rhombohedral MnMgCs₂F₆ (R3m, no. 160) by r2SCAN+U -> effective mass of conduction electrons within the a–b plane 0.51 m_e, me*[001] 0.56 m_e
monoclinic Ti₃O₃N₂ (Cm, no. 8) by r2SCAN -> electron effective mass along b 0.56 m_e, electron effective mass at 18° from [10−1] 5.9 m_e, electron effective mass at 18° from [101] 6.7 m_e